| Formula | Symmetry | System | Method | Remark | Result |
|---|---|---|---|---|---|
| Si5C | Imm2 | at 6 GPa | HSE12s | - | cell volume per atom 15.5 Å^3/atom |
| RhCu5 | Cmmm | +1.8% shear strain between [100] and [001] | r2SCAN meta-GGA | - | softest optical mode frequency at q = 0 (negative if unstable) 143.8 cm⁻¹ |
| Pt2NiCuAl2 | R3m | +6.75% shear strain between [1-100] and [11-20] | r2SCAN meta-GGA | without LO-TO splitting | highest optical phonon frequency at Γ 333 cm⁻¹ |
| InGa2AlSb4 | Amm2 | -3% biaxial strain in the (100) plane | MACE-MPA-0 (machine-learned potential) | without LO-TO splitting | highest optical phonon frequency at Γ 300 cm⁻¹ |
| AlGaTe5 | I-4 | - | PET-OMAD-S (machine-learned potential) | - | VRH shear modulus G 21.05 GPa; E_VRH 47.92 GPa; ω_max(Γ) of the simulation cell 308.7 cm⁻¹; mixing energy relative to Ga2Te5 and Al2Te5 in the I4/m structure 0.898 meV/atom; Poisson's ratio (Hill) 0.139; speed of sound (longitudinal, polycrystalline) 2.948 km/s |
| TiWCoCu | Pmmm | +1% uniaxial strain along [001] | HISS | - | calculated band gap Eg 0.00 eV |
| VSi2 | Cmcm | on the lattice of TiSi2 | r2SCAN meta-GGA | - | D(E) averaged from about 0.2 eV below to about 0.2 eV above EF 0.486 states/eV per atom |
| Co3Si | P6_3/mmc | +3% biaxial strain in the (10-10) plane | GGA-PBEsol | without LO-TO splitting | highest optical phonon frequency at Γ 357 cm⁻¹ |
| Hf3NbAl2C2 | P3m1 | - | PET-MAD-S 1.6 (machine-learned potential) | - | cell volume per atom 15.9 Å^3/atom |
| Cd3Zn3S2Te4 | Cm | - | r2SCAN meta-GGA | - | calculated minimum direct energy gap 0.593 eV |
| Cs4Mg2Zn2As3P | Fmm2 | - | GGA-PBEsol | doubtful | direction-averaged hole mass mh (harmonic mean) 0.541 mₑ |
| LaCeIr2Ga6 | Amm2 | +2% biaxial strain in the (001) plane | GGA-PBEsol | - | softest optical mode frequency at q = 0 (negative if unstable) 44.78 cm⁻¹ |